First-principles data

| formula | space group | theory | result |
|---|---|---|---|
| Mn3PbBi2 | P63/mmc | r²SCAN | magnetization M 1.88 μ_B/atom |
| Lu2MgHfO6 | P21/c | r2SCANh | computed smallest valence-to-conduction band separation at the same k-point 6.69 eV; volumetric mass density 9.19 g/cm³ |
| orthorhombic LiSrSb | Pnma, orthorhombic | r²SCAN | volumetric mass density 4.35 g/cm³; formation energy with respect to competing phases -79 meV atom⁻¹; E_coh 3.11 eV/atom |
| rhombohedral Ti3V2Zn4B10 | R3m, rhombohedral | PBE | magnetization M 0.00 μ_B/atom |
| monoclinic Li2Al2SeS3 | Pc, monoclinic | r²SCAN | magnetization M 0.00 μ_B/atom |
| CsIn4I5 | R-3m | r2SCAN+rVV10 | formation energy from the elements -0.71 eV/atom |
| tetragonal RbNiF4 | I4/mcm, tetragonal | r²SCAN | formation energy from the elements -2.40 eV/atom |
| CaNi3 | R-3m | PBE | G-modulus 51.1 GPa; E 132 GPa |
| LiAgB2S4 | F222 | TASK | computed E_gap 2.99 eV |
| rhombohedral NiMnCr2O6 | R3, rhombohedral | PBE | magnetization M 0.70 μ_B/atom |
| cubic BN | - | vdW-DF-cx | magnetization M 0.00 μ_B/atom |
| monoclinic Sr4Mn2O7 | C2/m, monoclinic | r²SCAN | cell volume per atom 13.9 Å^3/atom |
| Li4Cr3O8 | F222 | r²SCAN | formation energy from the elements -2.19 eV/atom |
| L10 CuAu | P4/mmm, tetragonal | PBE | magnetization M 0.00 μ_B/atom |
| tetragonal ScCoAl5 | P4/mmm, tetragonal | r²SCAN | formation energy from the elements -0.48 eV/atom |
| orthorhombic ZrGeTe4 | Cmc21, orthorhombic | r2SCAN+rVV10 | volumetric mass density 6.23 g/cm³; E_coh 3.94 eV/atom |
| hexagonal ZrIrP | P-6m2, hexagonal | r²SCAN | cell volume per atom 16.6 Å^3/atom |
| monoclinic KBS2 | C2/m, monoclinic | r2SCAN+rVV10 | formation energy from the elements -0.95 eV/atom |
| Cs2FeVO5 | Imma | r²SCAN | largest atomic magnetic moment 3.50 μ_B; spontaneous magnetization 0.00 T; lowest energy among non-FM spin configurations, referenced to FM -324 meV per magnetic atom |
| cubic CaGd2O4 | Fd-3m, cubic | r²SCAN | magnetization M 0.00 μ_B/atom |
| cubic Co2BeSi | Fm-3m, cubic | PBEsol, Reuss's bound at 300 K | Reuss lower bound on the bulk modulus at T = 300 K from GGA-PBEsol 235 GPa |
| trigonal Cs4Fe2O5 | P321, trigonal | r2SCAN+rVV10 | magnetization M 0.00 μ_B/atom |
| Hg2InGa3Te8 | P-4 | DD-r2SCANH with spin-orbit coupling | computed E_gap 1.29 eV |
| rhombohedral K4MnOF4 | R3m, rhombohedral | r²SCAN | cell volume per atom 17.2 Å^3/atom |